Simulation summary

Task: estimate the r2SCAN result for tantalum disulfide (TaS2) [C2/m, No. 12].
Answer: width of the hyperbolic range of photon energy 0.18 eV, chroma C* 19, lightness L* 69, redness a* 2, yellowness b* 19 and share of sunlight that a flat surface absorbs 55 %